Calculations on HfPtSi2 in Pmc2_1 with PBE+SOC yield an electronic density of states near the Fermi level (within about 0.2 eV) of 0.492 states/eV per atom.